According to r2SCAN+rVV10, the band of the bend of OH bonded to Si (mixed with the motion of the slab's own bonds; 4 modes per cell) on (OH + H)/Si(100)-(2×1) with one pair on every dimer and all pairs oriented alike along the row (1.2 nm² cell) (remark: not checked against measurements; this method's intensities are noisy on Si and Ge, and weak ones by twofold or more) has a surface-normal component of the infrared intensity per cell of 72 km/mol.

According to r2SCAN+rVV10, the band of the Si-H stretch of SiH bonded to Cl and two O (one mode per cell) at the reacting site after the step O-SiHCl2* + H2O → O-SiHCl(OH)* + HCl (earlier: SiHCl3 binds at O-H and loses Cl as HCl) on a-SiO2 surface at a coverage of 4.1 OH/nm² (1.5 nm² cell) (remark: not checked against measurements; one small patch, and a learned potential made the glass; the product may have lower forms) has a surface-normal component of the infrared intensity per cell of 42 km/mol.